GeCl3 (R-3c) was studied in r²SCAN+rVV10, where its density equals 3.19 g/cm³, its energy relative to the most stable decomposition products equals 253 meV per atom, its cohesive energy per atom equals 2.81 eV/atom and its total density of states (TDOS) at E_F equals 0.46 per eV per atom.
orthorhombic IrBe2 intermetallic (#63) was studied in r²SCAN+rVV10, where its calculated electronic band gap equals 0.00 eV.
NH4H2PO4 (P212121) was studied in HSE, where its calculated electronic band gap equals 7.16 eV. When NH4H2PO4 (I-42d) is measured, the optical gap is 6.8 eV (approximate one-photon absorption edge).
Ag3Sn2Ge3As6 (I-43m) was studied in r²SCAN, where its mean atomic volume equals 23.0 Å³ per atom.